Simulation summary

| Crystal | Symmetry | System | Functional | Remark | Result | observed |
|---|---|---|---|---|---|---|
| Re₂C | P6₃/mmc | Oᵢ×, C-rich case, periodic cell with 24 atoms | revTPSS | doubtful: it includes the strain energy of another functional's geometry | ΔEf 3.1 eV | - |
| InAl₅As₆ | P3m1 | In(Al)× (site 4 of 5), 48 atoms per supercell, pure elements as reference | r2SCAN+rVV10 | doubtful: it includes the strain energy of another functional's geometry | ΔEf 0.5 eV | - |
| Sc₂Ga₃AlN₆ | P3m1 | - | PBE | doubtful: it includes the strain energy of another functional's geometry | enthalpy of formation -0.8 eV per atom | - |
| In₃Ga₅Al₂Sb₁₀ | Pm | - | r2SCAN | - | average distance d_avg from Ga to the 4 nearest atoms 2.672 Å; average distance d_avg from In to the 4 nearest atoms 2.805 Å | - |
| ZrMoN₂(112̄0) | P6̄m2 | film thickness 8.9 Å | PBEsol | - | surface energy γ 1.8 J m⁻² | - |
| WSeTe | P-3m1 | - | PBE | doubtful: it includes the strain energy of another functional's geometry | enthalpy of formation -0.2 eV per atom | - |
| ordered Zr₀.₅Ti₀.₅N(112̄0) | R3̄m | film thickness 6.3 Å | r2SCAN | - | electronic density of states near the Fermi level (within about 0.2 eV) 0.496 states/eV per atom | - |
| IrPt₃Si₄ | Pm | In(Si) (site 4 of 4), 1 out of 16 | PBE | - | a 5.604 Å; unit cell dimension b 3.600 Å; lattice parameter c 6.095 Å; mean distance between the dopant and its 8 nearest neighbours 2.741 Å; atomic volume change ΔΩ/Ω0 1.854 % | - |
| indium oxide(0001) | P3₁21 | film thickness 4.9 Å | PBEsol | - | EA 5.6 eV | In2O3 (Ia-3): electron affinity = 4.5 eV |
| CdMgMoWO₈ | P2 | - | HSE06 | doubtful: it includes the strain energy of another functional's geometry | ΔH_mix relative to CdMgW₂O₈ (P2) and CdMgMo₂O₈ (P2) 2.353 meV atom⁻¹ | - |
| Si₂CGe(112̄0) | P3m1 | film thickness 7.0 Å | PBE | - | EA 4.4 eV | - |
| titanium nitride | - | C(N), 1 out of 16 | LDA | - | electronic density of states near the Fermi level (within about 0.4 eV) 0.406 states/eV per atom | - |